Compound  Space group  Case  Functional  Remark  Result
Cu(111) (clean surface)  -  reaction Ru(EtCp)2 → C14H17Ru* + H* (by C-H scission; Ru(EtCp)2 = bis(ethylcyclopentadienyl)ruthenium) at a full inhibitor layer of ethanol (bound by EtOH → C2H5O* + ½ H2; 4.7 per nm²), less one molecule per cell,, 1.48 nm² supercell  optB88-vdW//r2SCAN+rVV10  not checked against measurements; an unconfirmed saddle; the inhibitors move aside, over an unknown barrier  transition-state energy relative to the separated reactants 0.72 eV; activation energy from the adsorbed state 1.65 eV; ΔE$_{TS}$, inhibited minus uninhibited surface, each at its best site 0.54 eV
gas-phase dissociative electron attachment e⁻ + MeN=CH2 → H2CN + CH3⁻  -  parent molecule: N-methylmethanimine  CCSD(T)//ωB97X-D3(BJ)  not checked against measurements  0 K thermochemical limit for the reaction 2.99 eV
Si$_{2}$N$_{2}$O  Cmc2$_{1}$, #36  F–vacancy complex (F$_{\mathrm{O}}$–V$_{\mathrm{Si}}$), charge -2, spin 1/2, about C1 symmetry, nucleus: Si with 3 N at 1.63 to 1.79 Å and 1 O at 1.66 Å, 4.46 Å from the atom with the most spin  r2SCAN on HSE06 geometries  -  Voronoi atomic spin population ρ 0.006 electrons
Au(111)/Rh(111) interface between fcc Au and fcc Rh  -  written bottom/top, 13:16 surface unit cells matched, mismatch strain up to 1.1%, each crystal twisted by 14° from the previous one (close-packed rows)  PBEsol+SOC + Landauer transport  the same calculation in r2SCAN missed its lab check; an idealized interface  resistance–area product (RA) 0.536 fΩ m²; mean electron reflectivity seen from the lower Au 12.7 %; mean reflection coefficient for electrons arriving from the top Rh layer 66.2 %; ballistic Landauer conductance per unit area 0.7368 ×10¹⁵ S/m²